First-principles data

With HSE06@PBE, we obtain for MgO in Fm-3m (-0.8% biaxial strain in the (111) plane) a calculated band gap of 6.35 eV. In experiments on unstrained MgO (rock salt, Fm-3m), the band gap is 7.7 eV. With HSE06@PBE, we obtain for ordered In$_{0.5}$Ga$_{0.5}$AlO$_3$ in R3, rhombohedral a calculated band gap of 4.93 eV.